DFT results

At the transition-state theory on r²SCAN+rVV10 (no better than guessing on published processes) level, the initial uptake of (cyclopentadienyl)trimethoxohafnium after the inhibitor acetylacetone (enol) (100 Pa; a layer with a one-molecule gap in each cell wherever it stays) on clean W(110) vs. a-Si3N4, σ(NH2) = 4.3 nm⁻², σ(NH) = 4.3 nm⁻² (precursor at 10 Pa) (remark: this method missed its lab check on sticking probabilities; first steps on ideal surfaces, not a film's selectivity; one patch of a glass that a learned potential made; the slab has a lower form; this approach missed its lab check on selectivity; uptake on W(110) is rough) shows a log10 of the uptake rate ratio of W(110) to Si3N4 at 150 °C of 3.4, a log10 of the uptake rate ratio of W(110) to Si3N4 at 250 °C of 3.9 and a log10 of the uptake rate ratio of W(110) to Si3N4 at 350 °C of 4.5.